DFT results

1. hydroxylated (0001) surface of hexagonal La₂O₃ with 10.0 OH groups per nm², C atom (in CHO2; bonded to H and 2 O) of the adsorbed product of the step OH* + HCOOH → O2CH* + H2O, coverage 0.83 per nm²: r²SCAN ΔSCF on r²SCAN+rVV10 geometries (remark: not checked against measurements; one of several forms of this termination; the surface is metastable, as it has a lower form; the product may have lower forms) initial-state part of the C 1s shift (relative to C bonded to H and 2 O in gaseous HCOOH) -1.08 eV